Compound  System  Method  Remark  Maximum depth d_max of Ar below the topmost host atom (negative above it) [angstrom]  Projectile–Al distance of closest approach [angstrom]  Projectile–F distance of closest approach [angstrom]  Projectile–O distance of closest approach [angstrom]  Maximum Al recoil energy in the slab [eV]  Maximum O recoil energy in the slab [eV]
amorphous Al2O3 bearing F, in a rearranged configuration  one impact of a neutral 25 eV Ar atom, incident along the normal, on a line that passes 1.32 Å from F 0.7 Å above the top and 1.45 Å from Al 0.5 Å below the top, slab at 0 K  r2SCAN molecular dynamics  one trajectory, not a mean; a learned potential made the glass  0.44  2.13  1.79  1.81  1.17  5.43